Calculated properties

CsHN2MoO9 (No. 14) | PBEsol | formation energy -1.10 eV/atom
La2Pd2ZnCd (No. 164) | r²SCAN | formation energy -0.65 eV/atom
LaYIn2O6 (No. 123) | MACE-MPA-0 (machine-learned potential) | formation energy -2.20 eV/atom
Ni2Au (No. 164) | RPA@PBEsol (remark: doubtful: it includes the strain energy of another functional's geometry) | formation energy 0.20 eV/atom
Sr2IrInO6 (No. 12) | PBEsol | formation energy -1.93 eV/atom
Zr3In2Ga (No. 123) | optB86b-vdW (remark: doubtful: it includes the strain energy of another functional's geometry) | formation energy -0.42 eV/atom
PtTa2S4Se2 (No. 12) | r2SCAN+D3(BJ) | formation energy -0.97 eV/atom
Cu4CdHgSn2Te8 (No. 38) | HSE06 (remark: doubtful: it includes the strain energy of another functional's geometry) | formation energy -0.31 eV/atom
K2TeF2Cl4 (No. 139) | TPSS | formation energy -1.64 eV/atom
In2Sb2Se3Te3 (No. 44) | r²SCAN | formation energy -0.13 eV/atom
LiSiNO (No. 59) | PBEsol | formation energy -1.80 eV/atom
CAsF5N2OS2 (No. 14) | N12 (remark: doubtful: it includes the strain energy of another functional's geometry) | formation energy -1.14 eV/atom
Li5PO5 (No. 12) | r²SCAN | formation energy -2.20 eV/atom
Ta4MoTe10 (No. 160) | r2SCAN+rVV10 | formation energy -0.37 eV/atom
LaScRh2Te2 (No. 115) | PBEsol | formation energy -1.07 eV/atom
Mn2CoMg (No. 216) | r2SCAN+rVV10 (remark: not the ground state; doubtful: it includes the strain energy of another functional's geometry) | formation energy 0.16 eV/atom
CsTlRuF6 (F-43m) | LDA (remark: doubtful: it includes the strain energy of another functional's geometry) | formation energy -2.33 eV/atom
Zr2MoGe2 (No. 127) | MACE-MPA-0 (machine-learned potential) | formation energy -0.67 eV/atom
Mg3HgZn3S7 (No. 160) | PET-OMat-S (machine-learned potential) | formation energy -0.96 eV/atom
BaRhBiO6 (No. 163) | MS0 (remark: doubtful: it includes the strain energy of another functional's geometry) | formation energy -1.41 eV/atom
Y4Pt4GaSn (P4/mnc) | PET-OMAD-S (machine-learned potential) | formation energy -1.09 eV/atom
V6InSn (No. 200) | SevenNet-l3i5 (machine-learned potential) | formation energy 0.04 eV/atom
PtTaS2Se2 (No. 12) | LDA (remark: doubtful: it includes the strain energy of another functional's geometry) | formation energy -0.61 eV/atom
Ga2AlN3 (No. 8), Cm order with 44% unlike pairs | PBEsol | formation energy -0.92 eV/atom
SrAu2 (No. 191) | HSE06 (remark: doubtful: it includes the strain energy of another functional's geometry) | formation energy -0.69 eV/atom
ordered In0.5Al0.5Se (No. 166) | WC (remark: doubtful: it includes the strain energy of another functional's geometry) | formation energy -0.61 eV/atom
SrTa7O9 (No. 123) | MACE-MPA-0 (machine-learned potential) | formation energy -2.35 eV/atom
AuAgPd2In2 (P3m1) | HSE06 (remark: doubtful: it includes the strain energy of another functional's geometry) | formation energy -0.44 eV/atom
CoHfF6 (No. 148) | WC (remark: doubtful: it includes the strain energy of another functional's geometry) | formation energy -2.93 eV/atom
Sc2AgCu2 (No. 139) | PBEsol | formation energy -0.25 eV/atom
BaNbS3 (No. 221) | rMS-RPBEl | formation energy -1.38 eV/atom
Hf3Al (No. 223) | SG4 | formation energy -0.15 eV/atom